With PBEsol (partly with r2SCAN force constants) + Boltzmann transport (3- and 4-phonon and isotope scattering), we obtain for zincblende GaP (at 300 K within the relaxation time approximation) a phonon mean free path (below which 10% of the heat is carried) of 58 nm, a phonon mean free path (below which 50% of the heat is carried) of 720 nm and a phonon mean free path (below which 90% of the heat is carried) of 3400 nm. Calculations on Sr(Zr) in monoclinic ZrO₂ (most stable geometry for each charge state) with hybrid DFT (HSE06) (remark: not checked against measurements) yield a relaxation volume (charge -2, Fermi level at the valence band top) of 13.4 Å³, a relaxation volume (charge -2, Fermi level at the conduction band bottom) of 14.6 Å³, a slope of the formation energy with tensile biaxial strain in the (001) plane (charge -2, Fermi level at the valence band top) of -321 meV/% and a slope of the formation energy with tensile strain under uniaxial stress along [100] (charge -2, Fermi level at the valence band top) of -145 meV/%. Calculations on Asᵢ in α-Al₂O₃ (R3̄c, No. 167) with DFT (r2SCAN) yield a distance from the As atom to its nearest neighbour, O (charge +3) of 1.76 Å, a distance from the As atom to its nearest neighbour, O (charge +1) of 1.90 Å and a distance from the As atom to its nearest neighbour, O (charge -1) of 1.80 Å. Calculations on the gas-phase reaction TiCp(OMe)3 + H2 → TiH(OMe)3 + CpH with PBE0-D3(BJ) (remark: not checked against measurements) yield an activation enthalpy at 298 K (one step, from separated reactants) of 183.9 kJ/mol and an activation entropy at 298 K and 1 bar (one step, from separated reactants) of -104 J/(mol K). With DFT (r2SCAN), we obtain for an In atom (neighbours O at 2.09, 2.17, 2.18, 2.19, 2.23 and 2.25 Å; nearest metal Zn at 3.02 Å; 5.12 Å from the defect) at an O vacancy (charge +1; the missing O was bonded to 2 Ga and 1 Zn; nearest metals Ga at 1.6 Å, Zn at 2.2 Å, Ga at 2.7 Å, Zn at 2.9 Å and Ga at 3.4 Å) in amorphous In-Ga-Zn oxide (In:Ga:Zn = 2:1:2) (remark: not checked against measurements; a learned potential made the glass; this method's Ga and In couplings were 30 to 70% too small in two measured radicals; the isotropic part lacks core polarization; this form is never the stable one in HSE06) an isotropic ¹¹⁵In hyperfine coupling of 35.0 MHz, a principal ¹¹⁵In hyperfine value (smallest in size) of 33.8 MHz, a principal ¹¹⁵In hyperfine value (middle in size) of 34.0 MHz and a principal ¹¹⁵In hyperfine value (largest in size) of 37.4 MHz. With LAK + Boltzmann transport with a constant mean free path, we obtain for Ru9Zn7Sb8 (Fm-3m) (r2SCAN structure) (remark: not checked against measurements) a transverse orbital magnetoresistance Δρ/ρ (averaged over three axes, with field times mean free path at 100 T nm) of 1.7 %, a transverse orbital magnetoresistance Δρ/ρ (averaged over three axes, with field times mean free path at 1000 T nm) of 68 %, a longitudinal orbital magnetoresistance Δρ/ρ (averaged over three axes, with field times mean free path at 100 T nm) of 1.4 % and a longitudinal orbital magnetoresistance Δρ/ρ (averaged over three axes, with field times mean free path at 1000 T nm) of 36 %. Calculations on Mo(B) in cubic BP (-1 charge state, 1 × 10²⁰ defects per cm³, excluding phonon scattering by free carriers) with PBEsol (partly with r2SCAN force constants) + T-matrix and Boltzmann transport (remark: the same calculation in r2SCAN missed its lab check on dopants that give free carriers; from a small supercell, whose images affect the defect strongly) yield a reduction of the lattice thermal conductivity at 300 K of 73 % and an added thermal resistivity at 300 K of 5.4 m K/kW. With ωB97M-V//PBE0-D3(BJ), we obtain for the gas-phase reaction HfCp(OtBu)3 → HfCp(OtBu)2 + OtBu (remark: not checked against measurements) a bond dissociation enthalpy at 298 K of 478.3 kJ/mol, a Gibbs energy of reaction at 298 K and 1 bar of 419 kJ/mol, a Gibbs energy of reaction at 500 K and 1 bar of 377 kJ/mol and a Gibbs energy of reaction at 700 K and 1 bar of 334 kJ/mol. Calculations on the etch reaction MgF2(s) + 2 Hacac(g) → Mg(acac)2(g) + 2 HF(g) of bulk MgF2 (P42/mnm) with r2SCAN+rVV10 yield an overall reaction energy per atom removed of 2.78 eV. Calculations on a Si atom (in Cl2HSi; bonded to H and 2 Cl, and to Ta of the surface) of reacted SiHCl3 (split into Cl2HSi (on Ta) and Cl (on Ta)) on distorted, bare (100) slab of cubic TaN (surface concentration Γ = 0.65 nm⁻²) with r2SCAN ΔSCF on r2SCAN+rVV10 geometries (remark: its lab check passed, but had no case like this; the thin slab distorts; the surface is metastable, as it has a lower form; the slab is probably too thin, so it may be 0.4 eV off; other products may be lower) yield a core-level Si 2p3/2 binding energy (from the Fermi level, calibrated to one measured line) of 101.45 eV. With r2SCAN+rVV10, we obtain for a t-Hf₀.₅Zr₀.₅O₂ (110) slab in vacuum (P42/nmc, 6 cation layers) (indexed on a 3.6 × 3.6 × 5.2 Å cell, Hf and Zr in alternate planes, at +1.5% biaxial strain, bare, held to its symmetry) (remark: this method missed its lab check; keeps its phase only while its symmetry is held) a change from the bulk in the spacing between cation layers 1 and 2 (counted from the surface, mean of both faces) of 2.1 %, a change from the bulk in the spacing between cation layers 2 and 3 (counted from the surface, mean of both faces) of 1.1 % and a change from the bulk in the spacing between cation layers 3 and 4 (counted from the surface, mean of both faces) of 0.6 %. With DD-PBE0 on HSE06 geometries, we obtain for N(O) in alpha-quartz SiO₂ (P3₂21, No. 154) (charge +1, spin 1, about C1 symmetry, nucleus: O with 2 Si at 1.58 to 1.64 Å, 2.69 Å from the atom with the most spin) (remark: HSE06, which gave the structure, may spread the hole too far) an isotropic ¹⁷O hyperfine coupling a of -0.94 MHz, an axial ¹⁷O hyperfine coupling b (A∥ = a + 2b) of -2.04 MHz, a quadrupole coupling eQVzz/h of ¹⁷O of -5.46 MHz and a net spin on the atom (in its Voronoi cell) of 0.021 electrons. Calculations on the gas-phase ligand exchange SiH(CH3)3 + SiH2Cl2 → SiCl(CH3)3 + SiH3Cl with transition-state theory with Eckart tunneling on PW6B95-D3(BJ)//ωB97X-D3(BJ) (remark: not checked against measurements) yield a log10 of the rate constant in cm³ molecule⁻¹ s⁻¹ (100 °C, high-pressure limit) of -33.7, a log10 of the rate constant in cm³ molecule⁻¹ s⁻¹ (200 °C, high-pressure limit) of -29.6, a log10 of the rate constant in cm³ molecule⁻¹ s⁻¹ (300 °C, high-pressure limit) of -26.8 and a log10 of the rate constant in cm³ molecule⁻¹ s⁻¹ (400 °C, high-pressure limit) of -24.9. With optB88-vdW//PBE0-D3(BJ), we obtain for the gas-phase reaction AlH2I → AlI + H2 (remark: the same calculation in ωB97M-V missed its lab check on main-group barriers) an activation enthalpy at 298 K (one step) of 266.4 kJ/mol. With r2SCAN + T-matrix and Boltzmann transport, we obtain for Sb(As) in B3 AlAs (charge state q = 0) (remark: this method missed its lab check) a lattice thermal conductivity at 300 K (1e17 defects/cm³) of 100 W/(m K), a lattice thermal conductivity at 300 K (1e18 defects/cm³) of 98.8 W/(m K), a lattice thermal conductivity at 300 K (1e19 defects/cm³) of 87.1 W/(m K), a lattice thermal conductivity at 300 K (1e20 defects/cm³) of 50.9 W/(m K) and a lattice thermal conductivity at 300 K (1e21 defects/cm³) of 21.2 W/(m K). Calculations on the aqueous cleavage of the Ta-O bond of TaO(OH)2-OTaO(OH)2 (a cluster model of Ta2O5) by Cl⁻ (3 further explicit waters, etchant at 1 mol/L, a path on which the metal first binds the new group) with ωB97M-V/SMD//B3LYP-D4 (remark: this method missed its lab check; the metal has fewer neighbors than in many solids, so may react far more easily than its film; the metal may hold too few waters; ωB97M-V's barriers on metals are below measured ones; forms with a further bridge, which can be much lower, were left out) yield a gas-phase electronic part of the Gibbs energy barrier at 25 °C of 45.8 kJ/mol, a continuum solvation part of the Gibbs energy barrier at 25 °C of 15.4 kJ/mol, a zero-point part of the Gibbs energy barrier at 25 °C of 1.9 kJ/mol, a thermal enthalpy part of the Gibbs energy barrier at 25 °C of -2.7 kJ/mol and an entropic (-TΔS) part of the Gibbs energy barrier at 25 °C of 3.3 kJ/mol.